1. quartz (silica) [P3₂21, No. 154], complex of silicon-site tin and oxygen-site fluorine (Sn_Si–F_O), net spin 0 μB at charge +1 and 1 μB at charge 0, in a metastable form at charge +1: HISS + one-dimensional multiphonon theory with HSE06 coupling (remark: it has rearranged away from the named sites; one vibration describes it poorly; other routes probably dominate; such values missed their lab check badly, and real capture can be far faster) direct multiphonon capture cross-section at 300 K (electron capture at charge +1) 2.9e-20 cm²
2. monoclinic HfO2 [P21/c], Ta on Hf's site next to interstitial N, charge +1, spin 1/2, about C1 symmetry, nucleus: O with 4 Hf at 2.13 to 2.29 Å, 2.79 Å from the atom with the most spin: PBEsol on HSE06 geometries (remark: this charge is never the stable one) isotropic ¹⁷O hyperfine coupling a -5.18 MHz, axial ¹⁷O hyperfine coupling b (A∥ = a + 2b) -2.35 MHz, quadrupole coupling eQVzz/h of ¹⁷O -0.77 MHz, net spin on the atom (in its Voronoi cell) 0.014 electrons